At the r2SCAN level, SnRhBa (space group C2/m) shows a mean atomic volume of 29 Å³ per atom.

According to r2SCAN, V4GaGe (space group P4/mmm) has a bulk modulus B of 132 GPa.